* NbMo in R-3m: rev-vdW-DF2 (remark: doubtful: it includes the strain energy of another functional's geometry) total-energy difference E − E(ordered Cmmm) -9.651 meV atom⁻¹
* HfTi3O8 in Immm: DFT-PBEsol (remark: doubtful: it includes the strain energy of another functional's geometry) total-energy difference E − E(ordered Cmmm) 2.175 meV atom⁻¹
* ReMoO6 in P6/mmm: DFT-r2SCAN (remark: doubtful) total-energy difference E − E(ordered Cmmm) 10.45 meV atom⁻¹
* Ti3CN2 in Fmmm: DFT (LDA) (remark: doubtful: it includes the strain energy of another functional's geometry) total-energy difference E − E(ordered Cmmm) 3.098 meV atom⁻¹
* TiNb in I41/amd: PET-MAD-S 1.6 (machine-learned potential) total-energy difference E − E(ordered Cmmm) 2.862 meV atom⁻¹
* VW in I41/amd: DFT-PBEsol total-energy difference E − E(ordered Cmmm) 5.111 meV atom⁻¹
* Y3AlN4 in I4/mmm, ordered Immm structure with 50% unlike-atom pairs: DFT-PBEsol total-energy difference E − E(ordered Cmmm) 18.95 meV atom⁻¹
* NbW in R-3m: PET-OMat-S (machine-learned potential) total-energy difference E − E(ordered Cmmm) 3.189 meV atom⁻¹
* HfTa in R-3m: MACE-MPA-0 (machine-learned potential) total-energy difference E − E(ordered Cmmm) 17.92 meV atom⁻¹
* LaSc3N4 in Cmmm, ordered Imma structure with 42% unlike-atom pairs: DFT-PBE total-energy difference E − E(ordered Cmmm) 0.000 meV atom⁻¹
* W2TeO9 in Imma, ordered Imma structure with 67% unlike-atom pairs: DFT (LDA) (remark: doubtful: it includes the strain energy of another functional's geometry) total-energy difference E − E(ordered Cmmm) -13.98 meV atom⁻¹
* YInN2 in P21/m: DFT-r2SCAN (remark: doubtful: it includes the strain energy of another functional's geometry) total-energy difference E − E(ordered Cmmm) 2.957 meV atom⁻¹